First-principles data

An O atom (bonded to 1 Si at 1.62 Å and 1 Hf at 2.11 Å with an angle of 100°; 4.8 Å from the defect's centre; 0.8 Å into the amorphous SiO2 from the interface) at an O vacancy with 2 La in place of Hf and Zr beside it (charge -2; 0.8 Å into the orthorhombic Hf0.5Zr0.5O2 from the interface) in a stack of orthorhombic Hf0.5Zr0.5O2(100) on amorphous SiO2 was studied in HSE06 ΔSCF (remark: atoms' shifts narrowly missed their lab check; one small model of the interface; the alloy is an ordered stand-in), where its ΔBE (O 1s, same atom, with defect minus without) equals -0.03 eV.